{"formula": "yttrium silver selenide YAgSe2", "sg": "P-3m1", "case": "(11-20) surface, 12.1 Å thick", "xc": "HISS", "ionization energy [eV]": 6.17}
{"formula": "Cs2RuO2Cl4", "sg": "I4/mmm", "xc": "HSE06 hybrid DFT", "lattice parameter a [angstrom]": 7.458, "c-axis lattice parameter [angstrom]": 9.943, "density [g/cm^3]": 3.246, "mean nearest-neighbour distance [angstrom]": 2.439, "closest atom–atom distance [angstrom]": 1.693}
{"formula": "SrAu5Zn", "case": "(100) film, about 11 Å thick", "xc": "DFT (PBEsol)", "E_vac − E_F [eV]": 4.58}
{"formula": "WMoRuNi", "sg": "Pmmm", "xc": "r²SCAN+rVV10", "D(E) averaged from about 0.4 eV below to about 0.4 eV above E_F [states/eV per atom]": 0.597}
{"formula": "intermetallic Rh2Pt3", "sg": "I4/mmm", "case": "(110) surface, 7.7 Å thick", "xc": "DFT-LDA", "remark": "doubtful: it includes the strain energy of another functional's geometry", "surface energy σ [J m-2]": 2.63}
{"formula": "CdZn2SeTe2", "sg": "I-4m2", "case": "(100) surface, 10.7 Å thick", "xc": "HSEsol", "electron affinity χ [eV]": 3.73}
{"formula": "Cd2HgTe3", "sg": "C2", "case": "neutral Hg-on-Te antisite (3-fold site), 24-atom cell", "xc": "r2SCAN meta-GGA", "calculated largest energy gap near the Fermi level [eV]": 0.582, "calculated HOMO-LUMO gap [eV]": 0.582}
{"formula": "Mg2Cd3STe4", "sg": "R3m", "xc": "TM", "calculated E_gap [eV]": 1.15}
{"formula": "intermetallic Ca3Pt4Zn7", "sg": "P-1", "case": "Ta incorporated on the Ca sublattice (Ta_Ca) (18-fold site), substituted fraction x = 1/6", "xc": "mBEEF", "remark": "doubtful: it includes the strain energy of another functional's geometry", "substitutional energy [eV]": 2.47}
{"formula": "hafnium niobium carbide Hf2NbC3", "sg": "P-3m1", "case": "(10-10) surface, 5.6 Å thick", "xc": "SevenNet-l3i5 (machine-learned potential)", "surface energy σ [J m-2]": 3.47}
{"formula": "La4PoTe3", "sg": "Pm-3m", "case": "Sn incorporated on the Po sublattice (Sn_Po), substituted fraction x = 1/4", "xc": "optB88-vdW", "remark": "doubtful: it includes the strain energy of another functional's geometry", "substitutional energy [eV]": 0.53}
{"formula": "barium calcium iron oxide Ba2CaFeO6", "sg": "Fm-3m", "case": "(110) surface, 5.8 Å thick", "xc": "DFT-LDA", "remark": "doubtful: it includes the strain energy of another functional's geometry", "surface energy σ [J m-2]": 1.25}
{"formula": "intermetallic Rh2Pd", "sg": "I4/mmm", "case": "(100) surface, 4.0 Å thick", "xc": "HSE06 hybrid DFT", "remark": "doubtful: the k-mesh, or the interpolation on it, may be too coarse", "D(E) averaged from about 0.2 eV below to about 0.2 eV above E_F [states/eV per atom]": 0.778}
{"formula": "intermetallic MnFe8", "sg": "I4/mmm", "xc": "DFT (PBEsol)", "lattice parameter a [angstrom]": 8.366, "c-axis lattice parameter [angstrom]": 2.776, "density [g/cm^3]": 8.574, "mean nearest-neighbour distance [angstrom]": 2.407, "closest atom–atom distance [angstrom]": 2.404}
{"formula": "Mg5LaAg4", "sg": "P4/mmm", "case": "(101) surface, 9.7 Å film", "xc": "DFT (PBEsol)", "D(E) averaged from about 0.2 eV below to about 0.2 eV above E_F [states/eV per atom]": 0.553}
{"formula": "chromium gallium sulfide CrGa2S4", "sg": "P-3m1", "xc": "r²SCAN-L", "D(E) averaged from about 0.2 eV below to about 0.2 eV above E_F [states/eV per atom]": 0.509, "spin polarisation near the Fermi level [%]": 66.59, "maximum local spin moment [μ_B]": 3.478}
{"formula": "Sr8Sb5Te", "sg": "I-4", "case": "Ca incorporated on the Sr sublattice (Ca_Sr) (site 1 of 2), substituted fraction x = 1/16", "xc": "r2SCAN meta-GGA", "lattice parameter a [angstrom]": 9.970, "c-axis lattice parameter [angstrom]": 9.975, "average bond length at the dopant site (9 nearest neighbors) [angstrom]": 3.544, "relative change in volume per atom [%]": -0.884}
{"formula": "copper mercury gallium telluride CuHg2GaTe4", "sg": "I-42m", "case": "Ag incorporated on the Cu sublattice (Ag_Cu), substituted fraction x = 1/4", "xc": "r2SCAN meta-GGA", "lattice parameter a [angstrom]": 6.310, "c-axis lattice parameter [angstrom]": 12.72, "average bond length at the dopant site (4 nearest neighbors) [angstrom]": 2.765, "relative change in volume per atom [%]": 1.479}
{"formula": "Ag3InSn2", "sg": "Cmcm", "case": "(010) surface, 12.8 Å film", "xc": "HSEsol", "E_vac − E_F [eV]": 4.35}
{"formula": "mercury antimonide HgSb2", "sg": "P-3m1", "xc": "rev-vdW-DF2", "D(E) averaged from about 0.4 eV below to about 0.4 eV above E_F [states/eV per atom]": 0.353}
{"formula": "ZrV2Te6", "sg": "C2/m", "xc": "rVV10", "volume [A^3/atom]": 28.2}
{"formula": "tantalum nickel silicide TaNiSi", "sg": "Pnma", "case": "(100) surface, 12.3 Å thick", "xc": "r2SCAN meta-GGA", "E_vac − E_F [eV]": 4.88}
{"formula": "GdCuO2", "case": "(11-20) film, about 7 Å thick (on the ordered crystal's own axes)", "xc": "DFT (PBEsol)", "ionization energy [eV]": 3.80}
{"formula": "sodium barium iridium oxide NaBa3IrO6", "sg": "R-3c", "case": "neutral missing Ba atom (V_Ba), 44 atoms per supercell, pure elements as reference", "xc": "DFT (PBEsol)", "remark": "doubtful: two programs disagree under PBEsol", "E_form [eV]": 5.47}
{"formula": "intermetallic TiVAl2", "case": "thin film exposing the (100) face, thickness ≈ 8 Å, indexed as {110} in the underlying tetragonal cell, Ga substituted for the outermost Al", "xc": "r2SCAN meta-GGA", "E_vac − E_F [eV]": 4.19}
{"formula": "lanthanum rhodium germanide LaRhGe2", "sg": "Cmcm", "case": "(001) surface, 8.7 Å thick", "xc": "HISS", "E_vac − E_F [eV]": 4.11}
{"formula": "scandium zirconium nitride Sc5ZrN6", "sg": "C2/m", "case": "C incorporated on the N sublattice (C_N) (site 2 of 2), substituted fraction x = 1/18", "xc": "r2SCAN meta-GGA", "lattice parameter a [angstrom]": 5.538, "b-axis lattice constant [angstrom]": 9.590, "c-axis lattice parameter [angstrom]": 5.538, "average bond length at the dopant site (6 nearest neighbors) [angstrom]": 2.258, "relative change in volume per atom [%]": 0.732}
{"formula": "intermetallic Hf2Zn", "sg": "I4/mmm", "case": "Ti incorporated on the Hf sublattice (Ti_Hf), substituted fraction x = 1/18", "xc": "PET-OMat-S (machine-learned potential)", "substitutional energy [eV]": 0.15}
{"formula": "hafnium sulfide HfS3", "sg": "P21/m", "case": "Y incorporated on the Hf sublattice (Y_Hf), substituted fraction x = 1/8", "xc": "SCAN", "total spin moment m_s of the cell [μ_B]": 1, "maximum local spin moment [μ_B]": 0.072}
{"formula": "Cd3ZnS2Te2", "sg": "Pmm2", "case": "neutral missing Cd atom (V_Cd) (next to 4 Te), 32 atoms per supercell, pure elements as reference", "xc": "DFT-LDA", "remark": "doubtful: it includes the strain energy of another functional's geometry", "E_form [eV]": 2.44}
{"formula": "intermetallic Sr3Au2Sn2", "sg": "C2/m", "xc": "DFT (PBEsol)", "K_0 [GPa]": 43}
{"formula": "Ba3Ge4", "sg": "Immm", "case": "(100) surface, 10.6 Å film", "xc": "HSE06 hybrid DFT", "calculated E_gap [eV]": 0.00}